First-principles data

compound	symmetry	theory	ΔH_f [eV atom⁻¹]
Ba2ZnSn2	C2/m, monoclinic	r²SCAN	-0.65
Y3Pd12Sb	P4/mmm	r²SCAN	-0.76
Ba2Pd6ZnP	R-3m, rhombohedral	r²SCAN	-0.68
FeIr2Pt	C2/m	r²SCAN	-0.11